DFT results

Q: What does r2SCAN+rVV10 give for the reaction GaCl3 → GaCl2* + Cl* at a full inhibitor layer of (dimethylamino)trimethylsilane (bound by SiMe3(NMe2) + H* → SiC3H9* + C2H7N; 2.5 per nm²), less one molecule per cell, on a-HfO2 with an OH site density of 6.7 sites/nm² (1.19 nm² supercell) (remark: not checked against measurements; one patch of a glass that a learned potential made)?
A: The reaction energy to the adsorbed products, relative to the separated reactants is -2.20 eV.

Task: estimate the transition-state theory on optB88-vdW//r2SCAN+rVV10 result for the reaction O-H* + RuCp2 → O-Ru(C5H5)* + CpH (RuCp2 = bis(cyclopentadienyl)ruthenium) on hydroxylated α-cristobalite SiO2(101) (4.9 single silanols/nm²) (1.63 nm² supercell, gas pressure 10 Pa) (remark: r2SCAN+rVV10 missed its lab check on sticking probabilities; the product can fall back, so it assumes a further step that takes 1 s).
Answer: log10 of net reaction events per site per second at 150 °C, disregarding competing reactions -15.8, log10 of net reaction events per site per second at 250 °C, disregarding competing reactions -12.8, log10 of net reaction events per site per second at 350 °C, disregarding competing reactions -9.9 and log10 of net reaction events per site per second at 450 °C, disregarding competing reactions -7.9

Q: What does transition-state theory on HSE06-D3(BJ)//r2SCAN+rVV10 give for MoF6 adsorbed on hydroxylated rutile SnO2(110), with 4.7 terminal OH and 4.7 bridging OH per nm² (1.29 nm² cell, gas at 10 Pa) (remark: not checked against measurements; includes a surface proton's move; sensitive to the slab's thickness)?
A: The log10(equilibrium coverage) of the molecularly adsorbed species at 250 °C, as a fraction of sites and with reactions neglected is -1.5.

Task: estimate the optB88-vdW//r2SCAN+rVV10 result for the reaction Co(CO)3(NO) → Co(CO)2(NO)* + CO* at a full inhibitor layer of butanethiol (bound by BuSH → C4H9S* + ½ H2; 6.1 per nm²) on clean Cu(111) surface (1.48 nm² supercell) (remark: not checked against measurements; from a constrained structure, not a true saddle; the inhibitors move aside, over an unknown barrier).
Answer: ΔE_TS (vs. separated reactants) 3.53 eV, E_a from the adsorbed state 3.97 eV and ΔE_TS = E_TS(with inhibitor) − E_TS(without inhibitor), best site on each surface 3.96 eV

Task: estimate the transition-state theory on HSE06-D3(BJ)//r2SCAN+rVV10 result for the reaction Si-H* + Ru(EtCp)2 → Si-Ru(EtCp)* + EtCpH (Ru(EtCp)2 = bis(ethylcyclopentadienyl)ruthenium) at a full inhibitor layer of butanethiol (bound by BuSH + NH2* → C4H9S* + NH3; 3.4 per nm²), less one molecule per cell, on Si(100)(2×1) saturated with one NH2/H pair per dimer (all NH2 on one side of the row) (1.18 nm² supercell, gas pressure 10 Pa) (remark: not checked against measurements; a spectator ligand has slipped on or left its metal; an unconfirmed saddle; with estimated vibrations).
Answer: base-10 logarithm of the reverse rate coefficient in s⁻¹ at 250 °C 0.9 and log10 of the reaction probability at 250 °C -21.8

Q: What does optB88-vdW//r2SCAN+rVV10 give for the reaction Ru(EtCp)2 → Ru(EtCp)* + EtCp* (Ru(EtCp)2 = bis(ethylcyclopentadienyl)ruthenium) at a full inhibitor layer of (dimethylamino)trimethylsilane (bound by SiMe3(NMe2) → SiC5H14N* + ½ H2; 2.0 per nm²), less one molecule per cell, on clean Rh(111) surface (0.99 nm² supercell) (remark: not checked against measurements; crowded by its periodic images; from a constrained structure, not a true saddle; its electronic state is in doubt; r2SCAN+rVV10's magnetism here may be an artefact)?
A: The E_a from the adsorbed state is 1.31 eV.

Task: estimate the rev-vdW-DF2//r2SCAN+rVV10 result for bis(acetylacetonato)dioxomolybdenum adsorbed on a full inhibitor layer of acetylacetone (enol) (bound by Hacac + OH* → C5H7O2* + H2O; 3.6 per nm²) on a-Al2O3 with an OH site density of 7.2 sites/nm² (1.11 nm² supercell) (remark: not checked against measurements; crowded by its periodic images; one patch of a glass that a learned potential made; the slab has a lower form).
Answer: adsorption energy of the intact molecule, negative when bound -0.71 eV

Task: estimate the r2SCAN+rVV10 result for the reaction Ru(acac)2(CO)2 → RuC12H14O6* (in which the surface's Si-N bond parts; Ru(acac)2(CO)2 = bis(acetylacetonato)dicarbonylruthenium) on a-Si3N4 with 4.3 NH2/nm² and 4.3 NH/nm² (2.33 nm² supercell) (remark: one patch of a glass that a learned potential made; the slab has a lower form).
Answer: d_TS(O–Si) of the bond formed in the reaction 2.37 Å, d_TS(C–N) of the bond formed in the reaction 1.53 Å, Si–N separation at the saddle point for the bond that breaks 1.92 Å and lower bound on the magnitude of the imaginary vibrational frequency at the transition state 151 1/cm

Task: estimate the optB88-vdW//r2SCAN+rVV10 result for the reaction Ru(tmm)(CO)3 → Ru(tmm)(CO)2* + CO (Ru(tmm)(CO)3 = tricarbonyl(trimethylenemethane)ruthenium) at a full inhibitor layer of butylphosphonic acid (bound by BuPO3H2 + OH* → PC4H10O3* + H2O; 3.4 per nm²), less one molecule per cell, on amorphous MoO3 with 4.1 OH per nm² (a model of molybdenum's native oxide) (1.46 nm² cell) (remark: not checked against measurements; one patch of a glass that a learned potential made; the reference layer relaxed to a lower form).
Answer: reaction energy to the adsorbed products, relative to the separated reactants 1.06 eV

Q: What does optB88-vdW//r2SCAN+rVV10 give for the reaction [C6H5S]* + Ru(EtCp)2 → EtCp* + [C6H5S]Ru(EtCp)* (Ru(EtCp)2 = bis(ethylcyclopentadienyl)ruthenium) at a full inhibitor layer of benzenethiol (bound by PhSH → C6H5S* + ½ H2; 1.9 per nm²) on bare Ru(0001) (1.57 nm² cell) (remark: not checked against measurements; from a constrained structure, not a true saddle)?
A: The ΔE_TS (vs. separated reactants) is 2.88 eV and the E_a from the adsorbed state is 3.80 eV.

Task: estimate the transition-state theory on HSE06-D3(BJ)//r2SCAN+rVV10 result for the reaction [C4H9S]* + HfCl4 → Cl* + [C4H9S]HfCl3 at a full inhibitor layer of butanethiol (bound by BuSH + OH* → C4H9S* + H2O; 5.5 per nm²), less one molecule per cell, on hydroxyl-covered wurtzite ZnO(0001) (bridging OH coverage 5.6 nm⁻²) (1.44 nm² supercell, gas pressure 10 Pa) (remark: not checked against measurements; no saddle was found; other bonds change too; the adsorbed product is only the whole precursor, with a bridging ligand; the polar slab has an unscreened field; the products lie above the transition state; with estimated vibrations).
Answer: log10 of net reaction events per site per second at 150 °C, disregarding competing reactions -9.3, log10 of net reaction events per site per second at 250 °C, disregarding competing reactions -6.4 and log10 of net reaction events per site per second at 350 °C, disregarding competing reactions -4.4

Task: estimate the transition-state theory on optB88-vdW//r2SCAN+rVV10 result for the reaction Hf(OtBu)4 → C16H35HfO4* + H* (by C-H scission; Hf(OtBu)4 = tetrakis(tert-butoxo)hafnium) at a full inhibitor layer of butanethiol (bound by BuSH → C4H9S* + ½ H2; 6.1 per nm²) on clean W(110) surface (1.48 nm² supercell, gas pressure 10 Pa) (remark: not checked against measurements; from a constrained structure, not a true saddle; the final products' energy is unknown; with estimated vibrations).
Answer: log10 of net reaction events per site per second at 150 °C, disregarding competing reactions -74.6, log10 of net reaction events per site per second at 250 °C, disregarding competing reactions -61.7 and log10 of net reaction events per site per second at 350 °C, disregarding competing reactions -53.0